Co at the (21-31) twin boundary in hcp Ru, substituting for Ru, 3.21 solute atoms per nm² by r²SCAN (remark: the functionals differ on the solute's moment) -> Co solute magnetic moment 1.56 μB